DFT results

1. CdPb₂S₂Se₂Sn in Pm, 3/3 superlattice: r2SCAN average bond length from Se to its 6 closest atoms 2.999 Å, average bond length from S to its 6 closest atoms 2.923 Å